Q: What does optB86b-vdW give for a two-dimensional structure of germanium monotelluride (GeTe) in P3m1 (1 layer) (remark: doubtful)?
A: The IP is 5.5 eV.

Q: What does PBEsol give for the (101̄0) face of potassium bismuth sulfide (KBiS₂) in P3̄m1 (7.0 Å film)?
A: The IP is 5.2 eV.

Task: estimate the HISS result for the (010) face of LuSeO₃F in P2₁/m (3.4 Å film).
Answer: IP 7.8 eV

Task: estimate the LDA result for a two-dimensional structure of ordered GaTe₀.₅Se₀.₅ in C2/m (1 layer).
Answer: IP 5.7 eV

Task: estimate the HSE06 result for the (110) face of MgPb₄S₄Se in C2/m (11.6 Å film).
Answer: IP 5.1 eV

Q: What does HSE06 give for the (100) face of cesium ozonide (CsO₃) in P2₁/c (11.6 Å film)?
A: The IP is 4.2 eV.

Task: estimate the HSE06 result for the (010) face of Ag₂SnSe₃ in Fdd2 (6.4 Å film).
Answer: IP 5.8 eV

Task: estimate the AM05 result for the (010) face of CsMgInAs₂ in C2/m (4.4 Å film).
Answer: IP 3.8 eV

Task: estimate the HSE06 result for the (101) face of Ca₄AlSn₃ in I4/mcm (10.6 Å film).
Answer: IP 3.5 eV

Q: What does HLE17 give for the (001) face of In₂HfCl₂Br₄ in C2/m (11.9 Å film)?
A: The IP is 7.9 eV.

Q: What does r2SCAN give for the (010) face of Ba₂GeNAs in P2₁/m (6.3 Å film)?
A: The IP is 2.7 eV.

Task: estimate the HSE06 result for the (010) face of Sr₂ZnPBi in P2₁/m (8.9 Å film).
Answer: IP 4.3 eV

Q: What does rVV10 give for a two-dimensional structure of Zr₄SnSe₁₀ in C2/m (1 layer)?
A: The IP is 5.8 eV.

Q: What does AM05 give for the (101) surface of LaAuO in P4/nmm (14.1 Å film)?
A: The IP is 3.8 eV.

Task: estimate the vdW-DF-cx result for the (100) face of In₂STe₂ in Imm2 (8.7 Å film).
Answer: IP 5.6 eV

Q: What does HSE06 give for the (100) surface of RbCaSb in P4/nmm (16.0 Å film)?
A: The IP is 3.7 eV.

Task: estimate the PBEsol result for the (010) face of ordered Si₀.₅Ge₀.₅ in P2₁/m (3.9 Å film, hydrogen-capped).
Answer: IP 5.0 eV

Q: What does PBEsol give for the (100) surface of PoGa2Se4 in I4/m (7.5 Å film)?
A: The IP is 5.5 eV.

Q: What does HSE06 give for a sheet of HfS2Br2?
A: The IP is 6.8 eV.

Q: What does HISS give for Al_Ge in a sheet of germanium(II) oxide (GeO) (6.25% Al) (remark: doubtful)?
A: The IP is 4.9 eV.

Task: estimate the HSE12s result for the (112̄0) face of MgCuAs in P3m1 (8.2 Å film).
Answer: IP 4.3 eV

Task: estimate the HISS result for the (11-20) surface of ZnInAsSe in R3m (16.7 Å film).
Answer: IP 5.8 eV

Q: What does HISS give for the (112̄0) face of RbGaSbH in P3m1 (6.5 Å film)?
A: The IP is 4.2 eV.

Task: estimate the PBEsol result for the (001) face of Cu₄ZrS₄ in I4̄2m (10.7 Å film).
Answer: IP 5.8 eV